Formula; Case; Theory; on-site magnetic moment of the solute [μB]; Defect-induced change in total magnetic moment [μB]
niobium metal; chromium-vacancy complex (Cr_Nb–V_Nb), in the lowest form on its migration path; r2SCAN; 2.6; 2.3